Simulation summary

crystal  symmetry  case  method  result
Cu4SnP10  R3m  temperature: 300  Boltzmann equation in PET-MAD, on a structure that the potential relaxed and DFT didn't  off-diagonal fraction κ_OD/κ_L at 300 K (phonon Boltzmann transport, MLFF) 6 %; Γ_4ph/Γ_total of heat-carrying modes (300 K, BTE, ML potential) 18 %; phonon mean free path at 50% cumulative lattice thermal conductivity at 300 K (BTE, machine-learning potential) 9.6 nm
monoclinic Na2 Ni3 O8 Zn1  C2/m, #12  temperature: 300  Boltzmann equation in PET-MAD, on a structure that the potential relaxed and DFT didn't  off-diagonal fraction κ_OD/κ_L at 300 K (phonon Boltzmann transport, MLFF) 7 %; Γ_4ph/Γ_total of heat-carrying modes (300 K, BTE, ML potential) 12 %; phonon mean free path at 50% cumulative lattice thermal conductivity at 300 K (BTE, machine-learning potential) 13.5 nm
rhombohedral Na1 O2 Y1  R-3m, #166  temperature: 300, grain: 20  Boltzmann equation in PET-MAD, on a structure that the potential relaxed and DFT didn't  off-diagonal fraction κ_OD/κ_L at 300 K (phonon Boltzmann transport, MLFF) 3 %; Γ_4ph/Γ_total of heat-carrying modes (300 K, BTE, ML potential) 14 %; phonon mean free path at 50% cumulative lattice thermal conductivity at 300 K (BTE, machine-learning potential) 12.9 nm; κ_l,avg (grain size 20 nm, 300 K, MLIP-BTE) 3.91 W/(m K)
hexagonal Ba3 C3 Ir1 N3  P6_3/m, #176  temperature: 300  Boltzmann equation in PET-OMat, on a structure that the potential relaxed and DFT didn't  off-diagonal fraction κ_OD/κ_L at 300 K (phonon Boltzmann transport, MLFF) 8 %; Γ_4ph/Γ_total of heat-carrying modes (300 K, BTE, ML potential) 16 %; phonon mean free path at 50% cumulative lattice thermal conductivity at 300 K (BTE, machine-learning potential) 27.3 nm